Simulation summary

At the SevenNet-l3i5+D3(BJ) (machine-learned potential) level, InSbS3 (space group C2/m, no. 12) shows a frequency of the lowest Γ-point optical mode (negative values denote imaginary frequencies) of 23.50 cm⁻¹.
At the HSE06 hybrid DFT level, a (11-20) slab of SnHgS2 (space group R-3m, no. 166) (5.4-Å-thick slab) shows a VBM depth below vacuum of 5.61 eV.
According to DFT-LDA, a (110) slab of Ag4CuAl3 (space group P2/m, no. 10) (12.3-Å-thick slab) (remark: doubtful: it includes the strain energy of another functional's geometry) has an E_surf of 1.19 J/m2.
At the DFT (PBEsol) level, La2AgAl7 (space group P-4m2, no. 115) shows an electronic density of states near the Fermi level (within about 0.4 eV) of 0.391 states/eV per atom.
According to MACE-MPA-0 (machine-learned potential), Ba4Bi7Sb (space group P2/m, no. 10) has a mean atomic volume of 36.8 Å3/atom.
At the r2SCAN meta-GGA level, the neutral point defect N(i) in Pd3Ni (space group P4/mmm, no. 123) (32-atom supercell, Pd-rich conditions) shows a ΔE_f of 1.35 eV.
At the DFT-LDA level, a (100) slab of ZrNiGe (space group Pnma, no. 62) (13.0-Å-thick slab) shows a WF of 4.69 eV.
At the HSE06 hybrid DFT level, a (11-20) slab of TiNbMo4Ru2 (space group R-3m, no. 166) (11.0-Å-thick slab) shows a calculated bandgap energy of 0.00 eV.
At the DFT (PBEsol) level, Ca2Ag (space group I4/mmm, no. 139) shows a mean atomic volume of 29.5 Å3/atom.
At the DFT (PBEsol) level, the (100) surface of HfNb5C4 (space group C2/m) (13.2 Å film) shows an E_surf of 2.40 J/m2.
According to DFT-LDA, a (11-20) slab of WRuNiSi3 (space group R3m, no. 160) (7.8-Å-thick slab) has an electronic density of states near the Fermi level (within about 0.2 eV) of 0.508 states/eV per atom.
According to r²SCAN+rVV10, HgZn4Te5 (space group Imm2, no. 44) has a mean atomic volume of 29.3 Å3/atom.
At the HSE06 hybrid DFT level, the (11-20) surface of Al2AsSb (space group P3m1) (10.4 Å film) shows an E_surf of 0.55 J/m2.
According to DFT (PBEsol), Ni substituting for Pt in CoPtGe4 (space group R-3m) (1 in 4) has a substitutional energy of 0.47 eV.
According to r²SCAN+D3(BJ), the neutral point defect Hf(i) in HfZrS2Se2 (space group P2/m, no. 10) (24-atom supercell, elemental reference states) (remark: doubtful) has a ΔE_f of -1.52 eV.
At the r2SCAN meta-GGA level, O substituting for N (site 1 of 4) in GaAl4BN6 (space group P3) (1 in 18) shows a lattice parameter a of 5.223 angstrom, a cell parameter along the c axis of 4.991 angstrom, a ⟨d_NN⟩ at the dopant site of 1.783 angstrom and a volumetric strain based on volume per atom of 1.352 %.
According to RS-DDH, the point defect Pb(Sn) (site 1 of 2) in NaLiSn2Br6 (space group R3, no. 146) (sublattice concentration 1/6) has a calculated max. energy gap near E_F of 4.166 eV and a calculated energy of the lowest unoccupied state relative to the highest occupied state of 4.166 eV.
According to r2SCAN meta-GGA, Y2NiIn (space group P4/mmm, no. 123) has an electronic density of states near the Fermi level (within about 0.2 eV) of 0.544 states/eV per atom.
At the DFT-LDA level, a (001) slab of Rh4Co (space group C2/m, no. 12) (11.2-Å-thick slab) shows a magnetization M of 0.40 Bohr magnetons per atom.
According to HSE06 hybrid DFT, Cu2GeSeTe2 (space group Imm2) has an electronic density of states near the Fermi level (within about 0.2 eV) of 0.105 states/eV per atom.
According to r2SCAN meta-GGA, Pt substituting for Ta in wolframite InTaO4 (space group P2/c) (25% Pt) has a net μ_spin per cell of 1 Bohr magnetons and a largest atomic spin magnetic moment of 0.326 Bohr magnetons.
According to SCAN+rVV10, a (001) slab of Sc2MoO6 (space group P4_2/mnm, no. 136) (4.6-Å-thick slab) has an electron affinity of 2.39 eV.
According to HSE06+D3(BJ), the neutral point defect Vac(Te) (site 3 of 6) in HfZrPtTe6 (space group P3m1, no. 156) (36-atom supercell) (remark: doubtful: the average over energy may be far from the value at the Fermi level itself, and can even change the other way) has an electronic density of states near the Fermi level (within about 0.4 eV) of 0.203 states/eV per atom.
At the PET-OMat-S (machine-learned potential) level, the point defect Pt(Au) (site 1 of 2) in AuIn2 (space group P31m, no. 157) (sublattice concentration 1/9) shows a substitutional energy of -0.71 eV.